First-principles data

Within PBEsol, the (100) surface of In3As2Sb (space group I-4m2) (4.4 Å film) is found to have a conduction band minimum below the vacuum level of 3.81 eV.